DFT results

crystal, case, theory, remark, difference in average electron barrier height of the two interfaces (polarization up minus down) [eV]
short-circuited Mo(110)/ZrO2(001)/Mo(110) capacitor with a polar Pca2_1 film, "8 cation planes thick, bcc Mo strained to fit the film, abrupt single-domain model, polarization counted from cubic fluorite, with 1/2 O removed and 1/2 F added for each outermost cation at its top interface", TASK on r2SCAN+rVV10 geometries, not checked against measurements, 0.17